With HSE06, we obtain for rhombohedral ordered Ga$_{0.5}$Al$_{0.5}$As$_{0.5}$P$_{0.5}$ (space group No. 160) a theoretical band-gap energy of 1.9 eV.
With r2SCAN, we obtain for hexagonal Zn$_{5}$Dy (10$\bar{1}$1) (space group No. 191) a vacuum work function of 4.3 eV.
With Eliashberg theory (on r2SCAN's linear response, with PBEsol's spin-orbit correction), we obtain for hexagonal InPtLu (space group No. 189) a r2SCAN electronic specific heat coefficient γ, including any spin-orbit correction of 7.47 mJ/(mol K²), an anisotropic Migdal–Eliashberg critical temperature T$_{c}$ (r²SCAN, SOC-corrected where applicable) of 1.0 K, an electron-phonon coupling constant of 0.52, an isotropic Eliashberg T$_{c}$ of 0.9 K, a λ$_{L}$ (clean limit) of 66 nm and a r2SCAN superconducting coherence length in the clean limit, including any spin-orbit correction of 390 nm.
Calculations on orthorhombic NiMnO$_{3}$H (130) (space group No. 36) with r2SCAN yield a surface energy of 1.4 J/m².